DFT results

PET-OMAD-S (machine-learned potential) gives BaAg3Sb2 (C2/m) a volume of 24.9 Å³ per atom. r2SCAN gives a Cu4 Mo1(110) slab (I4/mmm) (7.2-Å-thick slab) a mean distance to the nearest neighbour of 2.468 Å, a distance between the film's outermost nuclei of 5.374 Å and a shortest distance between two atoms of 2.427 Å. MACE-MPA-0 (machine-learned potential) gives Al1 Co1 Ni1 Pt1 (R3m) an elastic constant C44 of 72.18 GPa, a Poisson's ratio (Hill average) of 0.323, a longitudinal speed of sound in a polycrystal of 5.189 km/s, a transverse speed of sound in a polycrystal of 2.654 km/s and an elastic Debye temperature of 374.6 K. PBEsol predicts that Ru1 V8 (I4/mmm) has a density of states within about 0.4 eV of the Fermi level of 1.196 states/eV per atom. rVV10 gives TeAsCl (P3m1) an elastic constant C13 of 22.80 GPa, an elastic constant C33 of 44.46 GPa, an elastic constant C44 of 19.35 GPa and a Poisson's ratio (Hill average) of 0.264. WC gives SnGe2 (C2/m) a density of states within about 0.4 eV of the Fermi level of 0.088 states/eV per atom. r2SCAN+D4 predicts that Se(I) (site 3 of 3) in Br1 Cu1 I3 In1 (P1) (1/15 substitution) has a net spin moment of the cell of 1 μB and a largest spin moment on one atom of 0.329 μB. PBEsol predicts that an Ag6 Ca1 Y2(10-10) slab (P6/mmm) (7.0-Å-thick slab) has a work function of 3.88 eV. r2SCAN predicts that V(O)^{0} (next to 4 Zn) in ordered Mg0.2Cd0.4Zn0.4O (I-4m2) (simulation box of 50 atoms) has a mean outward shift of the defect site's first shell of neighbours of -0.190 Å and a largest shift of a host atom of 0.191 Å. r2SCAN predicts that Sb(Se) in Mo1 Nb1 S3 Se1 (P1) (1/6 substitution) has a density of states within about 0.4 eV of the Fermi level of 0.410 states/eV per atom. r2SCAN gives an ordered Mg0.5Hg0.5O(001) slab (C2/c) (5.3-Å-thick slab) an ionization energy of 6.04 eV. r2SCAN predicts that an Au1 Ba1 O2(110) slab (C2/m) (20.6-Å-thick slab) has a work function of 5.35 eV. PET-OMat-S (machine-learned potential) gives Au(Cu) (site 2 of 2) in Cu3 Zn1 (I4/mmm) (1/24 substitution) a substitution energy of -0.10 eV. SOGGA gives a Pt1 Y3(100) slab (Pnma) (7.0-Å-thick slab) (remark: doubtful: it includes the strain energy of another functional's geometry) a surface energy of 1.15 J/m². r2SCAN predicts that the (100) surface of Cs2ReFBr5 (I4mm) (11.2 Å film) (remark: not the ground state) has a surface energy of 0.11 J/m². PBEsol gives a Bi1 Co1 La3(100) slab (I4/mcm) (14.9-Å-thick slab) a surface energy of 0.85 J/m². PBEsol gives Co1 Hf2 Ta2 Zr1 (I-4m2) a magnetic moment of 0.00 μB per atom. LDA predicts that ordered HfGa0.5Al1.5 (R-3m) has a density of states within about 0.4 eV of the Fermi level of 0.370 states/eV per atom. r2SCAN gives O(N) (site 2 of 2) in As2 Ga7 N2 P3 (P1) (1/4 substitution) a lattice constant a of 3.798 Å, a lattice constant b of 6.427 Å, a lattice constant c of 11.01 Å and a change in volume per atom of 1.729 %. PET-MAD-S 1.6 (machine-learned potential) gives Ga8 Ru3 Sc3 Zn1 (Pm-3m) (far configuration) (remark: doubtful: the cell, or its vacuum, may be too small for this result) an interaction energy of the pair (negative for attraction) of 0.271 eV. HSE06 predicts that a (110) film of Nb1 Ta1 V1 W1 (approximately 11 Å thick, with Ti on the outermost Nb sites) has a density of states within about 0.2 eV of the Fermi level of 1.007 states/eV per atom. r2SCAN gives CoNiB2 (Amm2) a volume of 7.8 Å³ per atom. SevenNet-l3i5 (machine-learned potential) gives Ti(Y) in Mg1 Sn9 Y2 (P4/mmm) (1/4 substitution) a substitution energy of 1.85 eV. HSE06 predicts that a neutral Nb-on-Au antisite in Nb2VAu2 (I4/mmm) (25-atom cell) has a density of states within about 0.4 eV of the Fermi level of 0.576 states/eV per atom. LDA predicts that a Cd1 Pb4 S3 Se2(11-20) slab (R3m) (8.3-Å-thick slab) has an electron affinity of 3.69 eV. PBEsol predicts that Bi substituting for Te in Cu3VSe2Te2 (Cmm2) (1 in 8) has a substitution energy of 1.57 eV. r2SCAN-L gives a N5 Nb3 Ti2(001) slab (C2/m) (19.4-Å-thick slab) a work function of 3.18 eV. SOGGA11 gives zinc-blende aluminum monophosphide a bulk modulus of 89 GPa. In the lab, it shows a bulk modulus of 95 GPa. r2SCAN+D3(BJ)-ATM+SOC predicts that a Ba1 Ga1 Zn3(100) slab (I4mm) (4.5-Å-thick slab) has a work function of 2.88 eV. r2SCAN+rVV10 predicts that v(Pd)^{0} (site 1 of 5) in Pd14 Sc1 V1 (P4/mmm) (relative to the pure elements, supercell of 32 atoms) (remark: doubtful: it includes the strain energy of another functional's geometry) has a formation energy of 1.69 eV. PET-OMat-S (machine-learned potential) predicts that Ir1 Pd2 Sn4 (R-3m) has a lowest optical phonon at the zone centre (negative if imaginary) of 53.06 cm⁻¹. r2SCAN predicts that Fe1 Mn4 Ni5 (C2/m) has a formation energy of -0.23 eV per atom.